Simulation summary

At the Meep, on r2SCAN with the gap of HSE06 level, cubic Hf₃WN₆ (No. 206) shows an extinction ratio of the wire-grid polarizer at 193 nm of 34.0 dB and a TM transmittance of the wire grid at 193 nm of 26 %.
According to Meep, on r2SCAN with the gap of HSE06, YScN2 (R-3m) has an extinction ratio of the wire-grid polarizer at 193 nm of 37.8 dB and a TM transmittance of the wire grid at 193 nm of 21 %.
At the Meep, on r2SCAN+rVV10 with the gap of HSE06 level, triclinic Hg₂In₄O₂SeS₄Cl₂ (No. 1) shows an extinction ratio of the wire-grid polarizer at 193 nm of 36.0 dB and a TM transmittance of the wire grid at 193 nm of 28 %.